Calculated properties

adsorbed W monomer on a pseudomorphic Mo double layer on Ru(0001) / transition-state theory on r2SCAN+rVV10 (remark: not checked against measurements; the search for paths was incomplete; a lower route may have been missed; the adatom is partly embedded, or the surface buckles under it; the added element's arrangement is assumed; the prefactor is assumed, and may be tenfold off) / jump rate per path in the next-easiest direction after the easiest at 25 °C 18000 s⁻¹ / jump rate per path in the next-easiest direction after the easiest at 100 °C 1.2e+06 s⁻¹ / jump rate per path in the next-easiest direction after the easiest at 250 °C 1.5e+08 s⁻¹ / jump rate per path in the next-easiest direction after the easiest at 400 °C 2.3e+09 s⁻¹